Calculations on an In atom (neighbours O at 2.05, 2.13, 2.13, 2.15 and 2.20 Å; nearest metal Zn at 2.92 Å; 4.19 Å from the defect) at an O vacancy (charge +1; the missing O was bonded to 2 In, 1 Ga and 1 Zn; nearest metals Ga at 2.1 Å, In at 2.1 Å, Zn at 2.6 Å, In at 2.6 Å and Zn at 3.5 Å) in amorphous InGaZnO4 of low density (4.75 g/cm³) with DFT-r2SCAN (remark: not checked against measurements; a learned potential made the glass; this method's Ga and In couplings were 30 to 70% too small in two measured radicals; the isotropic part lacks core polarization; this form is never the stable one in HSE06) yield a ¹¹⁵In hyperfine tensor average (Axx + Ayy + Azz)/3 of 98.3 MHz, a principal ¹¹⁵In hyperfine coupling constant of least magnitude of 97.4 MHz, a ¹¹⁵In hyperfine interaction along the principal axis of second-strongest coupling of 97.8 MHz and a principal hyperfine parameter Aii of ¹¹⁵In (largest in magnitude) of 99.5 MHz.